First-principles data

AlAs (space group F-43m, no. 216) (strained along the (110) plane normal, no lateral cell relaxation) was studied in DFT (r2SCAN), where its distance between the Al-As neighbours that the load stretches most (at 0% tensile strain) equals 2.457 Å, its distance between the Al-As neighbours that the load stretches most (at 1.2% tensile strain) equals 2.472 Å, its distance between the Al-As neighbours that the load stretches most (at 3% tensile strain) equals 2.494 Å, its distance between the Al-As neighbours that the load stretches most (at 6% tensile strain) equals 2.535 Å, its distance between the Al-As neighbours that the load stretches most (at 9% tensile strain) equals 2.578 Å and its distance between the Al-As neighbours that the load stretches most (at 12% tensile strain) equals 2.625 Å.